According to r²SCAN+rVV10 with HSE06 band edges, selenium-site hydrogen in Ge$_{4}$Se$_{3}$S (space group P-1) (ordered alloy, Wyckoff position 2i, coordinated by 3 Ge at an average distance of 2.57 Å) (remark: this method missed its lab check) has a highest thermodynamically stable charge state of 1 e and a lowest thermodynamically stable charge state of -1 e.
At the r²SCAN with half a core hole level, an O atom (neighbours Ga at 1.77 Å (which has 4 O), Ga at 1.79 Å (4 O); 2.09 Å from the defect) at an O vacancy (charge +2; the missing O was bonded to 3 Ga; nearest metals Ga at 1.6 Å, Ga at 2.2 Å, Ga at 2.6 Å, Ga at 3.3 Å and Ga at 3.4 Å) in amorphous oxide of Ga and Zn in the atomic ratio 5:1 (broadened by 1 eV, energy scale aligned to the experimental peak of ZnO) (remark: not checked against measurements; a learned potential made the glass; includes a lasting rearrangement of the glass) shows a cross section at the 1st of 2 maxima in the O K-edge NEXAFS spectrum of 1.18 Mb and a σ$_{abs}$ at O K-edge peak 2 of 2 of 0.45 Mb.
At the DD-PBE0 on HSE06 geometries level, the zirconium–yttrium complex (Zr$_\text{Al}$–Y$_\text{Al}$) in α-Al$_{2}$O$_{3}$ (space group R-3c) (defect charge 0, electron spin 1/2, point symmetry ~C3) shows a spin population summed over all Al atoms of 0.02 electrons, a spin population summed over all O atoms of 0.27 electrons, a spin population summed over all Y atoms of 0.09 electrons and a spin population summed over all Zr atoms of 0.62 electrons.
At the LAK on r²SCAN geometries level, an O atom (bonded to 2 In and 1 Ga; 2.49 Å from the defect) at an O vacancy (charge +2; the missing O was bonded to 3 In and 1 Ga; nearest metals Ga at 2.3 Å, In at 2.3 Å, In at 2.4 Å, In at 2.7 Å and Ga at 2.9 Å) in amorphous oxide of In and Ga in the atomic ratio 1:2 (remark: such values missed their lab check; a learned potential made the glass) shows a ¹⁷O quadrupolar coupling constant C_Q of 5.84 MHz.